In5GaSe6, sheet, -0.75% biaxial strain in its plane by GGA-PBEsol (remark: doubtful) => CBM depth below vacuum 4.30 eV
tetragonal TbFeB₂C₂ in I4/mmm, No. 139 by GGA-PBE => formation energy per atom -0.12 eV atom⁻¹